{"formula": "Cu₂BeSiTe₄", "sg": "I4̄, No. 82", "case": "temperature: 600, bands: hse06, carriers: holes, doping: 19", "xc": "strained cells' levels (r²SCAN, without spin-orbit coupling)", "deformation potential E_def of the valence band [eV]": 1.8}
{"formula": "stannite Cu2CdSnS4", "sg": "I-42m", "experiment": "density = 4.77 g/cm³ (tetragonal, calculated from X-ray cell)", "xc": "r2SCAN meta-GGA", "ρ [g cm⁻³]": 4.76, "E_hull (compound itself excluded from the hull) [meV atom⁻¹]": 6, "atomization energy per atom [eV/atom]": 3.52}